Calculated properties

compound  space group  system  method  result
Ir4CuAl5  P4/mmm, #123  (101)-oriented surface, film thickness 8.8 Å  vdW-DF-C09  electronic DOS in a window of about ±0.2 eV centered on the Fermi energy 0.460 states/eV per atom
MgCu2SnSe4  Pmn21, #31  -  HSE06 hybrid DFT  calculated smallest direct gap 1.058 eV